Calculated properties

According to PBEsol, IrNiSi2 (space group Pmn21) has a bulk modulus of 208 GPa.
At the rVV10 level, ordered WZrS3.5Se0.5 (space group P3m1) shows a formation energy per atom of -1.06 eV atom⁻¹.
According to AM05, β1-Cu3Al (space group Fm-3m) (uniaxially strained by +2% along [001]) has a V/N of 12.0 Å^3/atom.
According to vdW-DF3-opt2, SnS2 (tin disulfide) (space group Pbcn) has a V/N of 22.7 Å^3/atom.
At the r2SCAN level, CuSi (space group Immm) shows a distance from Cu to its farthest first-shell neighbor of 2.759 angstrom.
According to PBEsol, ordered Al0.5In0.5N (space group P-4m2) (+3% uniaxial deformation along [100], cell otherwise fixed) (remark: doubtful) has a direction-averaged optical dielectric constant of 6.695 and a directionally averaged long-wavelength refractive index of 2.587.
According to r2SCAN+D3(BJ), LuAlBr5Cl (space group P1) (remark: doubtful) has a conduction-band effective mass of 0.80 m_e.
At the HSEsol level, ordered Cu2Sn0.5Ge0.5S3 (space group Cm) ((100)-plane biaxial strain: +2%) shows a calculated band gap of 0.48 eV.